First-principles data

Within HSE06-D3(BJ)//r2SCAN+rVV10, the reaction Si-H* + Hf(OMe)4 → Si-Hf(OMe)3* + MeOH (ligand exchange on a hydrogen-ended surface) on Si(100)-(2×1):H, one H per surface dimer atom (1.18 nm² supercell) (remark: not checked against measurements) is found to have an adsorption energy before reaction (negative if bound) of -0.59 eV, a net reaction energy including product desorption, from separated reactants to separated products of 0.48 eV, an energy of the adsorbed products relative to the separated reactants, before desorption of -0.27 eV and a desorption energy E<sub>des</sub> (gaseous product) of 0.74 eV.

Within rev-vdW-DF2//r2SCAN+rVV10, the reaction O-SiH3* + NH2 → O-SiH2* + NH3 (hydrogen abstraction by a radical; following O-H* + SiH3(NiPr2) → O-SiH3* + HNiPr2; the grafted Si is bonded to one O of the surface) on α-cristobalite SiO<sub>2</sub>(101) with a single-silanol density of 4.9 nm⁻² (cell area 1.63 nm²) (remark: not checked against measurements; no other adsorption site was searched) is found to have a reactant adsorption energy (negative if bound) of -0.46 eV.